First-principles data

Task: estimate the hybrid DFT (HSE06) result for a (010)-oriented surface of ZrMnP (space group Pnma) (5.4 Å thick film) (remark: doubtful: it includes the strain energy of another functional's geometry).
Answer: surface energy 1.8 J/m2

Task: estimate the DFT-PBEsol result for a neutral aluminum vacancy defect ($\mathrm{v_{Al}}$) (site 1 of 4) in Ti$_{3}$Al$_{7}$ (space group P-1) (aluminum-rich, 30 atoms/cell).
Answer: formation energy 1.9 eV

Q: What does r2SCAN+D3(BJ)-ATM give for a (110)-oriented surface of BaIrIn$_{2}$ (space group Cmcm) (4.1 Å thick film) (remark: doubtful)?
A: The work function is 3.3 eV.

Q: What does hybrid DFT (HSE06) give for a cadmium atom occupying a magnesium lattice site ($\mathrm{Cd_{Mg}}$) in α-Mg$_{2}$C$_{3}$ (1 of 16 replaced)?
A: The calculated widest gap near the Fermi level is 2.338 eV and the calculated gap between filled and empty levels is 2.338 eV.

Q: What does DFT-PBEsol give for a (11-20)-oriented surface of Mn$_{2}$Co$_{2}$SiGe (space group P-6m2) (4.0 Å thick film)?
A: The surface energy is 2.1 J/m2.

Task: estimate the PBE0 result for Ga substituting for Ge (site 2 of 2) in HfZrGe2O8 (space group Pm) (1 in 8).
Answer: calculated widest gap near the Fermi level 3.811 eV and calculated gap between filled and empty levels 0.000 eV

Task: estimate the rev-vdW-DF2 result for Ga2Se3S2 (space group Cm) (remark: doubtful: it includes the strain energy of another functional's geometry).
Answer: energy of mixing from Ga2Se5 and Ga2S5 in the I4/m structure -23.56 meV/atom

Q: What does DFT (r2SCAN) give for the (010) surface of Ag2HgGeSSe3 (space group Cm) (8.3 Å film)?
A: The surface energy is 0.3 J/m2.

Q: What does HSE12s give for a (110)-oriented surface of Ti$_{3}$MoRh$_{2}$ (space group P4/mmm) (8.8 Å thick film)?
A: The work function is 4.3 eV.

Task: estimate the hybrid DFT (HSE06) result for a (100)-oriented surface of IrIn (space group C2/m) (17.4 Å thick film) (remark: doubtful: the cells may differ in a second way, such as a distortion that only some of them made, so their differences needn't come from the stated change).
Answer: density of states within about 0.2 eV of the Fermi level 0.482 states/eV per atom

Q: What does TPSSh give for Ba$_{4}$Sr$_{4}$SiGe$_{3}$ (space group P-43m) (remark: doubtful: it includes the strain energy of another functional's geometry)?
A: The energy of mixing from BaSrSi and BaSrGe in the F-43m structure is -0.081 meV/atom.

Task: estimate the DFT-PBEsol result for a (010)-oriented surface of Mg$_{3}$Se$_{2}$Te (space group Cc) (6.5 Å thick film).
Answer: surface energy 0.5 J/m2